DFT results

Within r2SCAN+rVV10, tetragonal Na2(BH4)Br [#88] is found to have a shear modulus of 15 GPa and a Young's modulus of 37 GPa.